Computed values

We ran r2SCAN+rVV10 on a hexagonal MoC(10-11)/tetragonal SnO(001) stack (remark: this method failed a lab check: work of separation) and found that its work of separation (WoS) is 1.32 J m-2.
When a monoclinic NdS2(011)/orthorhombic AlO2H(100) stack is calculated with r2SCAN+rVV10, the work of separation (WoS) is 0.648 J m-2, the shortest interatomic distance across the interface is 2.05 Å and the interfacial dipole energy is -0.212 eV.
We ran r2SCAN+rVV10 on a tetragonal ZrO2(100)/rhombohedral AlF3(01-12) stack and found that its work of separation (WoS) is 0.547 J m-2, its shortest interatomic distance across the interface is 2.24 Å and its interfacial dipole energy is 0.529 eV.
We ran r2SCAN+rVV10 on a tetragonal TaBO4(110)/orthorhombic BaGeO3(001) stack and found that its work of separation (WoS) is 0.906 J m-2, its shortest interatomic distance across the interface is 1.99 Å and its interfacial dipole energy is 1.06 eV.
When a tetragonal LiOH(001)/tetragonal BiOF(001) stack is calculated with r2SCAN+rVV10, the work of separation (WoS) is 0.365 J m-2, the shortest interatomic distance across the interface is 1.73 Å and the interfacial dipole energy is -0.633 eV.
We ran r2SCAN+rVV10 on a monoclinic Ga2Se3(010)/tetragonal ZnGeP2(110) stack and found that its work of separation (WoS) is 1.40 J m-2, its shortest interatomic distance across the interface is 2.30 Å and its interfacial dipole energy is -0.644 eV.
When Fm-3m Rb2Se(110) on P63mc ZnO(11-20) is calculated with r2SCAN+rVV10, the work of separation (WoS) is 0.798 J m-2, the shortest interatomic distance across the interface is 2.39 Å and the interfacial dipole energy is -1.31 eV.
We ran r2SCAN+rVV10 on a hexagonal Nb2GaC(0001)/cubic Al(111) stack and found that its work of separation (WoS) is 3.84 J m-2, its shortest interatomic distance across the interface is 2.67 Å and its work function of Nb2GaC minus that of Al is 0.630 eV.
When a cubic AgBr(100)/orthorhombic Ta3N5(001) stack is calculated with r2SCAN+rVV10, the work of separation (WoS) is 1.06 J m-2, the shortest interatomic distance across the interface is 2.31 Å and the interfacial dipole energy is 1.27 eV.
We ran r2SCAN+rVV10 on an orthorhombic CaCl2(010)/cubic BaSnO3(100) stack and found that its work of separation (WoS) is 1.03 J m-2, its shortest interatomic distance across the interface is 2.42 Å and its interfacial dipole energy is 2.27 eV.
When a rhombohedral Ba2PCl(0001)/trigonal BaMg2Sb2(0001) stack, coincidence cell 2 is calculated with r2SCAN+rVV10, the work of separation (WoS) is 0.512 J m-2, the shortest interatomic distance across the interface is 2.37 Å and the interfacial dipole energy is -0.0260 eV.
We ran r2SCAN+rVV10 on a cubic Pd(100)/orthorhombic GeAsSe(001) stack (remark: this method failed a lab check: work of separation) and found that its work of separation (WoS) is 1.76 J m-2.
When a tetragonal Cu2CdSiTe4(110)/hexagonal WSe2(0001) stack is calculated with r2SCAN+rVV10, the work of separation (WoS) is 0.209 J m-2, the shortest interatomic distance across the interface is 2.47 Å and the interfacial dipole energy is 0.549 eV.
We ran r2SCAN+rVV10 on Zn(0001) on ZrO2(101) (tetragonal zirconia structure) (remark: this method failed a lab check: a work of adhesion's change between two substrates) and found that its interfacial cleavage energy is 0.600 J m-2, its Wad (capped at 2γ_metal) is 0.599 J m-2 and its equilibrium wetting angle θeq is 87.8 deg.
When a triclinic HfZrO4(001) [baddeleyite (001)]/rhombohedral MgTiO3(01-12) stack is calculated with r2SCAN+rVV10, the work of separation (WoS) is 2.61 J m-2, the shortest interatomic distance across the interface is 1.89 Å and the interfacial dipole energy is 0.228 eV.
When an orthorhombic BaCl2(001)/rhombohedral Al2O3(01-12) stack is calculated with r2SCAN+rVV10, the work of separation (WoS) is 0.692 J m-2, the shortest interatomic distance across the interface is 2.42 Å and the interfacial dipole energy is -0.298 eV.